Computed values

ordered In₀.₇₅Ga₀.₂₅Se (space group P3m1) / r2SCAN / atomic volume 29.5 Å^3/atom
Ca5Sm2Rh (space group C2/m) / PBEsol (remark: 4f moments left out) / total magnetic moment per atom 0.00 μB per atom
K5SnP3 (space group P21/c) / r²SCAN+rVV10 / atomic volume 29.6 Å^3/atom
intermetallic Ta₂MoFe (space group Fm3̄m) / r2SCAN / maximum local magnetic moment 1.33 Bohr magnetons / μ_0M_s 0.00 T / absolute spin polarisation at the Fermi level 0.00 % / FM stabilisation energy against the most favourable competing order -67 meV per magnetic atom
H4 K1 O5 Sb1 (space group P1̄) / G₀W₀@r²SCAN (with r²SCAN's spin-orbit coupling added) / calculated smallest direct gap from G0W0 with spin-orbit coupling 6.61 eV / calculated difference between the direct and fundamental band gaps (G0W0+SOC) 0.05 eV
MnP-type palladium monosilicide, spin-orbit: if heavy / r²SCAN with the coupling to phonons / Sommerfeld constant from r2SCAN with any spin-orbit coupling correction included 1.60 mJ/(mol K²)
Rh₃In₃Ge₄ (rhodium indium germanide) (space group Im3̄m) / r2SCAN / shear modulus μ 49 GPa / Young's modulus 130 GPa
intermetallic Sc₂CoNi (space group Fm3̄m) / r²SCAN+rVV10 / total magnetic moment per atom 0.27 μB per atom
intermetallic Na₃PtIn (space group P6̄m2) / r2SCAN / width of the energy window where the principal components of Re ε differ in sign 0.00 eV / CIELAB chroma 12 / lightness L* 83 / a* 7 / yellowness (b*) 10 / lowest plasma energy ħω_p over all polarisations 4.39 eV
Nd₃Bi₂O₂ (neodymium bismuth oxide) (space group I4/mmm) / r²SCAN+rVV10 (remark: 4f moments left out) / total magnetic moment per atom 0.00 μB per atom
B2 HfRu (space group Pm3̄m) / r2SCAN / shear modulus μ 109 GPa / Young's modulus 278 GPa
Cu3Ga2RhO6 (space group P63/mcm) / r²SCAN+U / total magnetic moment per atom 0.00 μB per atom